Task: estimate the r2SCAN meta-GGA result for a neutral Mg monovacancy (12-fold site) in hexagonal SrMg₆Au₄ intermetallic (space group No. 187) (periodic cell with 33 atoms).
Answer: density of states within about 0.4 eV of the Fermi level 0.395 states/eV per atom

Q: What does DFT (PBEsol) give for a neutral Se monovacancy (next to 1 Ga and 3 V) in rhombohedral vanadium iron gallium selenide V₃FeGaSe₈ (space group No. 160) (periodic cell with 26 atoms) (remark: doubtful)?
A: The density of states within about 0.4 eV of the Fermi level is 0.471 states/eV per atom, the spin polarisation near the Fermi level is -24.76 %, the net spin moment of the cell is 4 μB and the largest spin moment on one atom is 1.280 μB.